First-principles data

Crystal & Symmetry & System & Theory & Remark & Result \\
\hline
monoclinic Y$_3$Ir$_2$Sn$_4$ & No. 12 & - & r²SCAN & - & field gradient Vzz (Ir) 12.5 ×10²¹ V/m²; field gradient's asymmetry (Ir) 0.65; quadrupole coupling size (Ir) 247 MHz; highest NQR line (Ir) 132 MHz \\
TiPd2Au & P4/mmm & 197Au Mössbauer spectrum & r²SCAN & - & quadrupole splitting (Au) 1.69 mm/s; field gradient Vzz (Au) 15.9 ×10²¹ V/m²; field gradient's asymmetry (Au) 0.00 \\
NaMnP & P4/nmm & - & r²SCAN & - & fastest magnon speed 38 km/s \\
Ca3CoGa3Ge2 & P-62m & - & r²SCAN & - & field gradient Vzz (Ge) -17.2 ×10²¹ V/m²; field gradient's asymmetry (Ge) 0.07; quadrupole coupling size (Ge) 81.7 MHz; highest NQR line (Ge) 13.6 MHz \\
monoclinic Ge$_4$SiS$_6$ & No. 9 & - & HSE06 + spin-orbit coupling & - & undoped conductivity over relaxation time (best conducting, 900 K) 2.1e-05 ×10¹⁸ per Ω m s; undoped conductivity over relaxation time (second, 900 K) 9.2e-06 ×10¹⁸ per Ω m s; undoped conductivity over relaxation time (third, 900 K) 7.6e-06 ×10¹⁸ per Ω m s \\
Cd2SeS & P-4m2 & - & r²SCAN+rVV10 and r²SCAN & - & hole polaron mass 0.88 m_e \\
SiC$_2$N$_4$(111)/Sc$_2$O$_2$S(0001) & - & - & r²SCAN+rVV10 & - & work of separation 0.82 J/m² \\
orthorhombic ordered Ba$_{0.5}$Sr$_{1.5}$Ge & No. 26 & hole carriers & HSE06 + spin-orbit coupling & - & Seebeck coefficient at 600 K (doping 1e+21 per cm³) 84 μV/K \\
rhombohedral Sn$_3$VBr$_8$ & No. 166 & - & r²SCAN + spin-orbit coupling & - & orbital moments (spins along [0.35 0.69 1], V) -0.009 μB; orbital moments (spins along [0.50 1 −0.10], V) -0.009 μB \\
CaFeCl6 & C2/c & - & r²SCAN+U+rVV10 & - & field gradient Vzz (Ca) 1.75 ×10²¹ V/m²; field gradient's asymmetry (Ca) 0.62; quadrupole coupling size (Ca) 1.73 MHz; highest NQR line (Ca) 0.356 MHz; field gradient Vzz (Fe) -4.43 ×10²¹ V/m²; field gradient's asymmetry (Fe) 0.26 \\
NiPd14Zn & Amm2 & - & r²SCAN & - & mean Bader basin volume (Ni) 11.4 Å³; mean Bader basin volume (Pd) 15.2 Å³; mean Bader basin volume (Zn) 11.1 Å³ \\
tetragonal Y$_5$Pd$_4$Pt & No. 123 & - & r²SCAN & - & field gradient Vzz (Pt) -1.63 ×10²¹ V/m²; field gradient's asymmetry (Pt) 0.00 \\
Sc5CoAu4 & P4/mmm & - & r²SCAN + spin-orbit coupling & - & magnetic anisotropy constant -0.46 MJ/m³; magnetic anisotropy energy -0.53 meV per magnetic atom \\
Cr(110) on CoSi2(110) (fluorite structure) & - & - & r²SCAN+rVV10 & this method failed its lab check & contact angle 63 degrees \\
La$_2$Hf$_2$O$_7$(110) on a BiAlO$_3$(11$\bar{2}$0) substrate & - & - & r²SCAN+rVV10 with HSE06 band edges & this method missed its lab check & conduction offset (film less substrate) 2.35 eV \\
orthorhombic RhIrO$_4$ & No. 65 & 193Ir Mössbauer resonance & r²SCAN & - & quadrupole splitting (Ir) -3.42 mm/s; field gradient Vzz (Ir) -20.3 ×10²¹ V/m²; field gradient's asymmetry (Ir) 0.75 \\